Calculated properties

According to HSE06, the (100) surface of Tl2PdHgCl6 (C2/m) (10.3 Å film) has a mean nearest-neighbor separation of 2.471 Å, a separation of the film's two opposite outermost atomic planes of 10.17 Å and a smallest interatomic separation of 2.291 Å.

At the r²SCAN level, a (11-20)-oriented surface of ZnTiF6 (R-3) (13.3 Å film) shows a conduction band minimum below the vacuum level of 6.56 eV.

According to optPBE-vdW, L12 Ni3In has a DOS within ~0.4 eV of E_F of 1.111 states/eV per atom, a spin polarization around the Fermi energy of -25.24 % and a largest on-site spin moment of 0.230 μB.

At the r²SCAN level, Ge substituting for Sn in Ba3ScSn2O9 (P-3m1) (1 in 6) shows a DOS within ~0.4 eV of E_F of 0.591 states/eV per atom.

At the r²SCAN level, a neutral missing strontium atom in Sr2YRh4Sb3 (P-4m2) (30-atom cell, from the pure elements) shows a formation enthalpy of 3.12 eV.

According to PBEsol, a (110)-oriented surface of Ga2GeBi (I-42d) (8.5 Å film) has a DOS within ~0.2 eV of E_F of 0.127 states/eV per atom.

According to AK13, V substituting for Ni in NiO (R-3m) (1 in 26) has a cell spin magnetic moment of 1.006 μB and a largest on-site spin moment of 2.470 μB.

At the r²SCAN level, a magnesium-on-silver substitution in AgGaPtO4 (Imma) (1 in 4) shows a lattice constant a of 5.985 Å, a b of 6.398 Å, a lattice constant c of 8.694 Å, an average distance from the dopant site to its 4 nearest neighbors of 2.049 Å and a relative change in volume per atom of -1.629 %.

According to r²SCAN, a (11-20)-oriented surface of In3Te (R-3m) (8.2 Å film) has a surface formation energy of 0.32 J/m^2.

At the PBEsol level, a lanthanum-on-scandium substitution (site 2 of 4) in Sr3Sc4O9 (R3) (1 in 8) shows a substitutional energy of 0.94 eV.

According to r2SCAN+D3(BJ)-ATM, a (100)-oriented surface of RbNa2SbO4 (I-42m) (14.9 Å film) has a surface formation energy of 0.68 J/m^2.

At the HSE06 level, a manganese-on-magnesium substitution in MgYPd (P-62m) (1 in 9) shows a DOS within ~0.4 eV of E_F of 0.633 states/eV per atom, a spin polarization around the Fermi energy of -1.28 %, a cell spin magnetic moment of 4.723 μB and a largest on-site spin moment of 4.567 μB.